Simulation summary

compound & space group & theory & remark & ΔE$_{mix}$ vs. I41/amd CsO$_4$Br and I41/amd CsO$_4$I [meV atom⁻¹] \\
\hline
Cs$_2$O$_8$IBr & I$\bar{4}$m2 & SG4 & doubtful: the cell and its end members may not have kept one structure & 0.915 \\